MACE-MPA-0 (machine-learned potential) gives TiPtSi [Pnma, no. 62] ((001)-plane biaxial strain: +3%, cell clamped out of plane) an E(ε) − E(0) of 30.81 meV per atom and an average in-plane normal stress (+ tensile, − compressive) of 10.01 GPa.